Simulation summary

With r2SCAN+rVV10, we obtain for perovskite-phase BaTiO₃ with La occupying 1 of the Ba sites and Al occupying 1 of the Ti sites in 8 formula units (single quasi-random supercell, zero stress) (remark: not checked against measurements) an energy relative to 0.875 perovskite BaTiO3 + 0.125 perovskite LaAlO3 of 88.1 meV per formula unit.